Ti2CuSb3 in P-4m2, on the lattice of CuTa2Sb3 | PET-OMAD-S (machine-learned potential) | bulk elastic modulus 95 GPa
InLaSe3 in R3m | rev-vdW-DF2 | bulk elastic modulus 32 GPa
AgIr2LiO6 in R3 | MACE-MPA-0 (machine-learned potential) | bulk elastic modulus 160 GPa
O in C2/c | r2SCAN+D3(BJ) (remark: doubtful: it relaxed to a cell whose proportions differ from the given one's by over 8%) | bulk elastic modulus 6 GPa [experimental value: O2 (γ, Pm-3n): bulk modulus 2.24 GPa (54 K, from elastic constants)]
MgPt2Al in P4/mmm | PET-OMAD-S (machine-learned potential) | bulk elastic modulus 148 GPa
Sr2TiPt4Ga3 in P-4m2 | SevenNet-l3i5 (machine-learned potential) | bulk elastic modulus 98 GPa
In5P2AsSb2 in I-4m2 | DFT-PBEsol | bulk elastic modulus 53 GPa
Y2AsTe in R-3m | PET-OMat-S (machine-learned potential) | bulk elastic modulus 67 GPa
TlHgRbCl6 in P312 | DFT-HSE06 | bulk elastic modulus 15 GPa
La2CoPtGa4Al8 in I4/mmm | PET-OMat-S (machine-learned potential) | bulk elastic modulus 84 GPa
Ni5In in P-62m | SevenNet-0 (machine-learned potential) | bulk elastic modulus 151 GPa
In2CaSb in P4/mmm, on the lattice of CaIn2Bi | PET-MAD-S 1.6 (machine-learned potential) | bulk elastic modulus 34 GPa
Ga2In3SbAs4 in Cm | PET-OMAD-S (machine-learned potential) | bulk elastic modulus 53 GPa
CuMg2 in Fm-3m, on the lattice of Mg2Ni | DFT (LDA) | bulk elastic modulus 70 GPa
Y3Sb2Bi in P-3m1 | PET-OMat-S (machine-learned potential) | bulk elastic modulus 55 GPa
Ni7Mo2 in C2/m | EAM (force field) (remark: doubtful: it relaxed to a cell whose proportions differ from the given one's by over 8%) | bulk elastic modulus 150 GPa